First-principles data

rev-vdW-DF2 predicts that the reaction Ru(acac)3* + H* → Ru(acac)2* + Hacac* on Ru(10-11) (Hacac: acetylacetone (enol), acac: acetylacetonate) (remark: this method missed its lab check; close to its periodic image, so may depend on the cell's size; the saddle is only one stage's, and another may be higher; the barrier may be far too high, as the path may not begin at the reactant's lowest pose; DFT didn't follow the whole path) has an activation barrier from the separately adsorbed reactants of 1.47 eV.
optB88-vdW//rev-vdW-DF2 gives the reaction Ir(CH2CHCHCH2)(Cp)* + O* → Ir(cyclo[CCHCHCHCH])(CH2CHCHCH2)* + OH* on Ir(211) precovered with 7.7 O per nm² (1.82 nm² cell) (remark: the same calculation in rev-vdW-DF2 missed its lab check on clean surfaces' barriers) an activation barrier from the separately adsorbed reactants of 0.99 eV.